{"formula": "cubic AlMo3", "sg": "Pm-3n, no. 223", "case": "tantalum impurity atoms dissolved, rich limits from the elemental reference phases or the onset of spontaneous vacancy formation, neglecting secondary compound phases", "xc": "r2SCAN", "remark": "this method missed its lab check; this route is in doubt", "equilibrium activation energy of diffusion by Mo vacancies, from its most stable site (Mo-rich) [eV]": 6.91, "equilibrium activation energy of diffusion by Mo vacancies, from its most stable site (Al-rich) [eV]": 6.57}
{"formula": "cubic Mo3Si", "sg": "Pm-3n, no. 223", "case": "lithium impurity atoms dissolved, rich limits from the elemental reference phases or the onset of spontaneous vacancy formation, neglecting secondary compound phases", "xc": "RPBE on r²SCAN geometries", "remark": "the same calculation in r2SCAN missed its lab check", "equilibrium activation energy of diffusion by Mo vacancies, from its most stable site (Mo-rich) [eV]": 4.47, "equilibrium activation energy of diffusion by Mo vacancies, from its most stable site (Si-rich) [eV]": 3.68}
{"formula": "hexagonal MoC", "sg": "P-6m2, no. 187", "case": "rhenium impurity atoms dissolved, rich limits from the elemental reference phases or the onset of spontaneous vacancy formation, neglecting secondary compound phases", "xc": "optB86b-vdW on r²SCAN geometries", "remark": "the same calculation in r2SCAN missed its lab check; this route is in doubt", "equilibrium activation energy of diffusion by Mo vacancies, from its most stable site (Mo-rich) [eV]": 9.35, "equilibrium activation energy of diffusion by Mo vacancies, from its most stable site (C-rich) [eV]": 8.90}
{"formula": "orthorhombic Mo2C", "sg": "Pbcn, no. 60", "case": "vanadium impurity atoms dissolved, rich limits from the elemental reference phases or the onset of spontaneous vacancy formation, neglecting secondary compound phases", "xc": "RPBE on r²SCAN geometries", "remark": "the same calculation in r2SCAN missed its lab check; this route is in doubt", "equilibrium activation energy of diffusion by Mo vacancies, from its most stable site (Mo-rich) [eV]": 4.99, "equilibrium activation energy of diffusion by Mo vacancies, from its most stable site (C-rich) [eV]": 4.72}